Calculated properties

Q: What does r2SCAN+rVV10 give for NiPo2 (P-3m1)?
A: The nearest neighbours (Ni–Po) is 2.66 Å.

Q: What does r2SCAN+rVV10 give for Ra3S6Sc2 (I4/mmm)?
A: The nearest neighbours (Sc–S) is 2.40 Å and the nearest neighbours (Ra–S) is 3.23 Å.

Task: estimate the r2SCAN+rVV10 result for Rb2AgNp3S8 (P1).
Answer: nearest neighbours (Ag–S) 2.58 Å, nearest neighbours (Np–S) 2.59 Å and nearest neighbours (Rb–S) 3.25 Å

Task: estimate the DFT-r2SCAN result for Al4AuRh5 (P4/mmm).
Answer: nearest neighbours (Rh–Al) 2.49 Å and nearest neighbours (Rh–Au) 2.84 Å

Q: What does DFT-r2SCAN give for Sr2Zn3In (Cm)?
A: The nearest neighbours (Zn–Zn) is 2.71 Å, the nearest neighbours (Zn–In) is 2.79 Å and the nearest neighbours (Sr–Zn) is 3.26 Å.

Task: estimate the r2SCAN+rVV10 result for C8H4ClNO2Te (P21/c).
Answer: nearest neighbours (Te–Cl) 2.52 Å

Q: What does r2SCAN+rVV10 give for Cl6RuZn (C2/m)?
A: The nearest neighbours (Ru–Cl) is 2.27 Å and the nearest neighbours (Zn–Cl) is 2.36 Å.

Task: estimate the DFT-r2SCAN result for Tl3Yb8 (P-1).
Answer: nearest neighbours (Yb–Tl) 3.08 Å

Q: What does r2SCAN+U give for Sr4CaYCu4Co2O14 (C2/m)?
A: The nearest neighbours (Co–O) is 1.78 Å, the nearest neighbours (Cu–O) is 1.91 Å, the nearest neighbours (Y–O) is 2.39 Å, the nearest neighbours (Sr–O) is 2.42 Å and the nearest neighbours (Ca–O) is 2.45 Å.

Task: estimate the DFT-r2SCAN result for Pt2AuAl4 (C2/m).
Answer: nearest neighbours (Pt–Al) 2.49 Å and nearest neighbours (Au–Al) 2.70 Å

Q: What does DFT-r2SCAN give for ScPd2Cu2 (C2/m)?
A: The nearest neighbours (Cu–Cu) is 2.55 Å, the nearest neighbours (Pd–Cu) is 2.68 Å and the nearest neighbours (Sc–Pd) is 2.70 Å.

Q: What does DFT-r2SCAN give for CeLi3Se3 (R-3)?
A: The nearest neighbours (Li–Se) is 2.58 Å and the nearest neighbours (Ce–Se) is 2.97 Å.

Task: estimate the DFT-r2SCAN result for Pd3PtY4 (Pmm2).
Answer: nearest neighbours (Pd–Pd) 2.87 Å, nearest neighbours (Y–Pt) 2.87 Å and nearest neighbours (Y–Pd) 2.88 Å

Task: estimate the r2SCAN+U result for BaCuCmO2(BO3) (P4bm).
Answer: nearest neighbours (B–O) 1.38 Å, nearest neighbours (Cu–O) 1.94 Å, nearest neighbours (Cm–O) 2.47 Å and nearest neighbours (Ba–O) 2.79 Å

Q: What does r2SCAN+U give for NiO3Pd (Imm2)?
A: The nearest neighbours (Ni–O) is 2.01 Å and the nearest neighbours (Pd–O) is 2.02 Å.

Task: estimate the DFT-r2SCAN result for LaRuTa (P4/nmm).
Answer: nearest neighbours (Ta–Ru) 2.58 Å and nearest neighbours (La–Ru) 3.05 Å

Task: estimate the DFT-r2SCAN result for La2Ni3PtSb4 (P-4m2).
Answer: nearest neighbours (Ni–Sb) 2.51 Å, nearest neighbours (Pt–Sb) 2.65 Å and nearest neighbours (La–Ni) 3.34 Å

Task: estimate the DFT-r2SCAN result for CPS2Sc4 (P2/m).
Answer: nearest neighbours (Sc–C) 2.36 Å, nearest neighbours (Sc–P) 2.55 Å and nearest neighbours (Sc–S) 2.59 Å

Q: What does DFT-r2SCAN give for BiNa4Pu3S8 (R-3m)?
A: The nearest neighbours (Pu–S) is 2.81 Å, the nearest neighbours (Bi–S) is 2.83 Å and the nearest neighbours (Na–S) is 2.93 Å.

Task: estimate the DFT-r2SCAN result for Hf2IrSi2 (Immm).
Answer: nearest neighbours (Si–Si) 2.36 Å, nearest neighbours (Ir–Si) 2.38 Å and nearest neighbours (Hf–Si) 2.79 Å

Task: estimate the r2SCAN+U+rVV10 result for RbHg2MnBr8 (P-1).
Answer: nearest neighbours (Mn–Br) 2.42 Å, nearest neighbours (Hg–Br) 2.58 Å and nearest neighbours (Rb–Br) 3.54 Å

Task: estimate the r2SCAN+rVV10 result for SrCa2SnN (P4/mmm).
Answer: nearest neighbours (Ca–N) 2.44 Å, nearest neighbours (Sr–N) 2.61 Å and nearest neighbours (Sr–Sn) 3.45 Å

Task: estimate the DFT-r2SCAN result for Sc5Cu3 (P4/mmm).
Answer: nearest neighbours (Sc–Cu) 2.79 Å

Q: What does DFT-r2SCAN give for Ge3Mn2Ti3 (P63/mcm)?
A: The nearest neighbours (Ti–Ge) is 2.56 Å and the nearest neighbours (Mn–Mn) is 2.57 Å.